Calculated properties

Q: What does r2SCAN+D3(BJ) give for Ca2GaO6Sb in I4/m?
A: The ΔHf is -2.52 eV atom⁻¹.

Q: What does PET-OMAD-S (machine-learned potential) give for Hg4SnGe3S4 in P3m1 (remark: doubtful: it relaxed to a cell whose proportions differ from the given one's by over 8%)?
A: The ΔHf is -0.16 eV atom⁻¹.